Q: What does r2SCAN give for a monoclinic HfO2 supercell with 1 additional Ti, 2 additional H and 1 missing Hf (model 121563)?
A: The E − E_initial is -2.39 eV.

Q: What does PBEsol give for InP: the InP(110) surface with 2 O and 4 H added, and 1 P removed, structure 0a2e3a?
A: The E − E_initial is -2.10 eV.

Task: estimate the PBEsol result for Si: silicon with 3 Au added and 1 Si removed, in charge state −1, structure d3d364.
Answer: E − E_initial 0.85 eV

Q: What does PBEsol give for SiC: 4H-SiC with 1 Al and 3 C added, and 3 Si removed, structure dd85b5?
A: The E − E_initial is -13.09 eV.

Task: estimate the PBEsol result for Al2O3: the α-Al2O3(0001) surface with 2 Cl and 2 H added, structure 3c3712.
Answer: E − E_initial 1.76 eV

Q: What does PBEsol give for GaN: the GaN(10−10) surface with 2 Cl and 1 H added, structure cf9947?
A: The E − E_initial is -0.54 eV.

Q: What does PBEsol give for SiO2: α-quartz with 1 C and 2 H added, in charge state +2, structure d03bcb?
A: The E − E_initial is 0.19 eV.

Q: What does r2SCAN give for Ru: the Ru(0001) surface with 1 C and 3 O added, structure b85374?
A: The E − E_initial is -0.74 eV.

Q: What does PBEsol give for MoS2: monolayer MoS2 with 1 Cl and 1 H added, and 1 S removed, structure 472f86?
A: The E − E_initial is -0.29 eV.

Q: What does PBEsol give for GaAs: GaAs with 2 N and 1 O added, and 1 As removed, in charge state +1, structure 8518cd?
A: The E − E_initial is 0.42 eV.